Simulation summary

* Ba1 Nb2 O6 Sr1 in No. 225, 2.5 GPa: PET-OMat-S (machine-learned potential) lowest optical phonon frequency at Γ (imaginary shown as negative) 58.35 1/cm